PtCo8 in I4/mmm was studied in PBEsol+DMFT, where its maximum long-time d-shell magnetic moment in the paramagnetic phase equals 0.902 μ_B, its instantaneous d-shell moment (maximum over sites) equals 1.668 μ_B and its quasiparticle mass renormalization equals 2.468.
Within PBEsol+DMFT, TiCoSi in Pnma (at 2 GPa) is found to have a maximum long-time d-shell magnetic moment in the paramagnetic phase of 0.155 μ_B, an instantaneous d-shell moment (maximum over sites) of 1.615 μ_B and a quasiparticle mass renormalization of 1.252.
TaCo2 in Fd-3m, #227 (-1.5% uniaxial strain along [111]) was studied in PBEsol+DMFT, where its maximum long-time d-shell magnetic moment in the paramagnetic phase equals 0.254 μ_B, its instantaneous d-shell moment (maximum over sites) equals 1.477 μ_B and its quasiparticle mass renormalization equals 1.365.
V4ZnC2As in P-6m2 (-0.75% uniaxial strain along [11-20]) was studied in PBEsol+DMFT, where its maximum long-time d-shell magnetic moment in the paramagnetic phase equals 0.157 μ_B, its instantaneous d-shell moment (maximum over sites) equals 1.811 μ_B and its quasiparticle mass renormalization equals 1.217.